Calculated properties

ordered CaGa0.5Al0.5 (space group Cmcm), Si_Al center, 1 in 8
functional: r2SCAN
ΔE_sub: 0.1 eV

CuAgIn12Bi2 (space group I4/mmm)
functional: r2SCAN+SOC
remark: doubtful: it includes the strain energy of another functional's geometry
heat of formation: 0.1 eV per atom

ordered Mg0.5Zn0.5Se (space group I-42d), Sb_Mg center, 1 in 8
functional: DD-RSH-CAM
remark: doubtful
net spin magnetisation per cell: 0.499 μ_B
maximum local spin moment: 0.230 μ_B

Y4NbN5 (space group I4), (110) surface, 10.6 Å film
functional: PBEsol
computed bandgap: 0.0 eV

AgFeO2 (space group C2/c), (001) surface, 9.9 Å film
functional: HSE06
ionization energy: 5.6 eV

Ta4InC2As (space group P-6m2), Vac_As[0] center, 32-atom cell, from the pure elements
functional: r2SCAN+SOC
energy of formation: 2.2 eV

ordered PbS0.625Se0.375 (space group P-1)
functional: M05-2X
computed largest eigenvalue gap in the neighborhood of the Fermi level: 2.968 eV
computed ε(lowest unoccupied) − ε(highest occupied): 2.968 eV

RbAgHgSe2 (space group C2/m)
functional: SevenNet-0 (machine-learned potential)
remark: doubtful: it relaxed to a cell whose proportions differ from the given one's by over 8%
Hill-averaged shear modulus GH: 5.92 GPa
VRH Young's modulus: 16.03 GPa
isotropic Poisson ratio (VRH): 0.354
longitudinal sound speed in the polycrystalline material: 2.163 km s⁻¹
transverse elastic wave velocity in the polycrystal: 1.028 km s⁻¹
θD from the mean sound velocity: 107.7 K